{"formula": "Ag₂PtY", "sg": "I4/mmm, No. 139", "xc": "DFT-PBEsol", "density of states within about 0.2 eV of the Fermi energy [states/eV per atom]": 0.311, "average Fermi velocity [10⁵ m/s]": 6.230, "arithmetic mean of the Voigt and Reuss shear moduli [GPa]": 38.87, "modulus of elasticity (Hill average) [GPa]": 105.4, "C11 [GPa]": 165.5, "C12 [GPa]": 128.1}